## CHCHCHCHCCHC/Ir(111) adsorption system
rev-vdW-DF2 results
shortest adsorbate-to-substrate C–Ir bond distance: 1.99 Å
r_max(C–C), adsorbate-internal bonds: 1.47 Å